DFT results

(111)-oriented cubic cadmium(II) fluoride surface, thickness t = 19.0 Å by HSE06@PBE => theoretical band gap 5.02 eV; vs measured: bulk CdF2 (Fm-3m): band gap = 8.0 eV (approximate value)
NbTaAs2P2 (space group #8) by LAK => theoretical band gap 0.00 eV